Q: What does r²SCAN+rVV10 give for a 6-layer stack of BN in Ab Bc Ab Bc Ca Ab stacking (sites lettered from the bottom, anions in capitals)?
A: The fixed lattice constant (a = a_monolayer) is 2.498 Å, the electrostatic potential jump from the vacuum below to the vacuum above is 364.8 mV and the 2D electric polarization along the upward surface normal is 3.23 pC/m.